DFT results

Formula & Symmetry & Method & Remark & Result \\
\hline
Zn3InAlO6 & R3m, No. 160 & r2SCAN & - & κph,a (300 K, r2SCAN BTE) 30.88 W m-1 K-1; lattice thermal conductivity along the b axis at 300 K (BTE, r2SCAN) 30.88 W m-1 K-1; κL,c(300 K) from DFT (r2SCAN) + phonon BTE 15.18 W m-1 K-1; mean free path above which phonons carry half of the heat at 300 K (Boltzmann transport, r²SCAN) 131.3 nm; average LTC at 300 K excluding isotope scattering, from r2SCAN Boltzmann transport calculations 26.85 W m-1 K-1; τ_4ph⁻¹/τ_tot⁻¹ for heat-carrying modes (r2SCAN-BTE, T = 300 K) 6.3 % \\
Ag2CdGeTe4 & I-4, No. 82 & r2SCAN+rVV10 & - & κph,a (300 K, r2SCAN BTE) 0.85 W m-1 K-1; lattice thermal conductivity along the b axis at 300 K (BTE, r2SCAN) 0.85 W m-1 K-1; κL,c(300 K) from DFT (r2SCAN) + phonon BTE 0.80 W m-1 K-1; mean free path above which phonons carry half of the heat at 300 K (Boltzmann transport, r²SCAN) 29.6 nm; average LTC at 300 K excluding isotope scattering, from r2SCAN Boltzmann transport calculations 0.84 W m-1 K-1; τ_4ph⁻¹/τ_tot⁻¹ for heat-carrying modes (r2SCAN-BTE, T = 300 K) 28.1 % \\
chalcopyrite BeSiAs2 & - & r2SCAN+rVV10 & - & κph,a (300 K, r2SCAN BTE) 126.68 W m-1 K-1; lattice thermal conductivity along the b axis at 300 K (BTE, r2SCAN) 126.68 W m-1 K-1; κL,c(300 K) from DFT (r2SCAN) + phonon BTE 129.45 W m-1 K-1; mean free path above which phonons carry half of the heat at 300 K (Boltzmann transport, r²SCAN) 392.7 nm; average LTC at 300 K excluding isotope scattering, from r2SCAN Boltzmann transport calculations 128.80 W m-1 K-1; τ_4ph⁻¹/τ_tot⁻¹ for heat-carrying modes (r2SCAN-BTE, T = 300 K) 14.0 % \\
calcium tellurate & Pbcn, No. 60 & r2SCAN & - & κph,a (300 K, r2SCAN BTE) 4.97 W m-1 K-1; lattice thermal conductivity along the b axis at 300 K (BTE, r2SCAN) 4.24 W m-1 K-1; κL,c(300 K) from DFT (r2SCAN) + phonon BTE 7.74 W m-1 K-1; mean free path above which phonons carry half of the heat at 300 K (Boltzmann transport, r²SCAN) 53.3 nm; average LTC at 300 K excluding isotope scattering, from r2SCAN Boltzmann transport calculations 5.73 W m-1 K-1; τ_4ph⁻¹/τ_tot⁻¹ for heat-carrying modes (r2SCAN-BTE, T = 300 K) 3.4 % \\
gadolinium indate & P6_3cm, No. 185 & r2SCAN & without scattering by spins & κph,a (300 K, r2SCAN BTE) 11.59 W m-1 K-1; lattice thermal conductivity along the b axis at 300 K (BTE, r2SCAN) 11.59 W m-1 K-1; κL,c(300 K) from DFT (r2SCAN) + phonon BTE 13.14 W m-1 K-1; average LTC at 300 K excluding isotope scattering, from r2SCAN Boltzmann transport calculations 12.30 W m-1 K-1; κL along the highest-κ direction at 300 K (r2SCAN, BTE) 13.14 W m-1 K-1 \\
scandium tellurate & P321, No. 150 & r2SCAN & - & κph,a (300 K, r2SCAN BTE) 6.90 W m-1 K-1; lattice thermal conductivity along the b axis at 300 K (BTE, r2SCAN) 6.90 W m-1 K-1; κL,c(300 K) from DFT (r2SCAN) + phonon BTE 7.87 W m-1 K-1; mean free path above which phonons carry half of the heat at 300 K (Boltzmann transport, r²SCAN) 62.8 nm; average LTC at 300 K excluding isotope scattering, from r2SCAN Boltzmann transport calculations 7.30 W m-1 K-1; τ_4ph⁻¹/τ_tot⁻¹ for heat-carrying modes (r2SCAN-BTE, T = 300 K) 2.4 % \\
Cu2GaAlS4 & I-4, No. 82 & r2SCAN+rVV10 & - & κph,a (300 K, r2SCAN BTE) 9.23 W m-1 K-1; lattice thermal conductivity along the b axis at 300 K (BTE, r2SCAN) 9.23 W m-1 K-1; κL,c(300 K) from DFT (r2SCAN) + phonon BTE 8.86 W m-1 K-1; mean free path above which phonons carry half of the heat at 300 K (Boltzmann transport, r²SCAN) 287.9 nm; average LTC at 300 K excluding isotope scattering, from r2SCAN Boltzmann transport calculations 9.15 W m-1 K-1; τ_4ph⁻¹/τ_tot⁻¹ for heat-carrying modes (r2SCAN-BTE, T = 300 K) 13.6 % \\
BaH2 & Pnma & r2SCAN & - & κph,a (300 K, r2SCAN BTE) 5.18 W m-1 K-1; lattice thermal conductivity along the b axis at 300 K (BTE, r2SCAN) 5.78 W m-1 K-1; κL,c(300 K) from DFT (r2SCAN) + phonon BTE 5.39 W m-1 K-1; mean free path above which phonons carry half of the heat at 300 K (Boltzmann transport, r²SCAN) 22.6 nm; average LTC at 300 K excluding isotope scattering, from r2SCAN Boltzmann transport calculations 5.51 W m-1 K-1; τ_4ph⁻¹/τ_tot⁻¹ for heat-carrying modes (r2SCAN-BTE, T = 300 K) 7.0 % \\